DFT results

When a neutral vacancy on the N sublattice in AlN (Al-rich case, periodic cell with 36 atoms) is calculated with PBE (remark: doubtful: it includes the strain energy of another functional's geometry), the formation energy E_f is 3.13 eV. We ran rev-vdW-DF2 on a 2D sheet of monoclinic ordered Sn0.25Ge0.75Se (P21/m) (2 monolayers) and found that its directionally averaged hole effective mass (harmonic mean) is 0.263 m_0. We ran LDA on TiMoC (P3m1) and found that its average DOS within approximately ±0.2 eV of the Fermi level is 0.670 states/eV per atom and its Fermi-surface average of v_F is 2.017 10⁵ m/s. We ran MACE-MPA-0 (machine-learned potential) on the (11-20) surface plane of rhombohedral LiMnS2 (R-3m) (3.5 Å thick) (remark: not the ground state) and found that its surface formation energy is 0.34 J m-2.